Calculated properties

formula, space group, system, method, average electron effective mass [mₑ], experimental value
C5 Pb1 Si4, "R3m, #160", -, PBE, 0.37, -
Ga2 In3 N6 Sc1, "Cm, #8", same cell size and shape as ScIn3Al2N6, PBEsol, 0.14, -
Al1 H4 Li1, "I41/a, #88", under uniaxial strain of +1% in the [001] direction, PBE, 0.48, -
B1 Cl4 Na1, "Cmcm, #63", -, PBE+D3(BJ), 0.48, -
La2YLuO6, Pm, "-3.6% uniaxial strain along [010], other dimensions held", PBE, 1.50, -
Al1 Ga2 O6 Sc1, "Cm, #8", "+1.5% (100) biaxial strain, out-of-plane dimension fixed", LAK, 0.37, -
zinc-blende GaP, "F-43m, #216", biaxially strained by -2% in the (110) plane, LDA, 0.36, "GaP (F-43m): electron mass = 0.334 m_e (n-type, cyclotron mass, B along [110], pulsed-field cyclotron resonance)"
14H-SiC, -, biaxially strained by -2.4% in the (0001) plane, GFN1-xTB (tight binding), 0.63, "unstrained SiC (α, P63mc): electron mass = 0.6 m_e (averaged effective mass)"